Within revTPSS, ordered MgTe0.25Se0.25S2.5 (space group #2) (remark: doubtful: it includes the strain energy of another functional's geometry) is found to have an excess enthalpy over a mechanical mixture of C2/c Mg$_2$TeS$_5$ and C2/c Mg$_2$SeS$_5$ of -1.351 meV per atom.